First-principles data

According to HISS, YZnPO (space group R-3m) (+2.25% shear strain between [1-100] and [11-20]) has a calculated E_g^dir of 2.283 eV, a strain energy E_s of 1.728 meV atom⁻¹ and a shear stress of 1.504 GPa.

According to GW (G0W0@r2SCAN), KCaI2Br (space group P1) (+3% biaxial strain in the (001) plane) has a calculated E_g^dir of 6.274 eV.

According to evGW@r2SCAN, CaO3Zr (space group #167) has a calculated E_g^dir of 6.330 eV.

According to WC, CuNaS (space group #187) has a calculated E_g^dir of 0.282 eV.

At the HISS level, monoclinic Mo2O8Zr (space group #15) shows a calculated E_g^dir of 5.141 eV.

According to M08-HX, S2Sc2Te (space group #71) ((100) plane strained biaxially by +3%) has a calculated E_g^dir of 4.637 eV.

At the GAM level, In3NaP2Te2 (space group #115) (using the AgIn3P2Te2 cell parameters) shows a calculated E_g^dir of 0.640 eV.

At the SG4 level, GaLiS4Zn2 (space group #121) shows a calculated E_g^dir of 2.484 eV.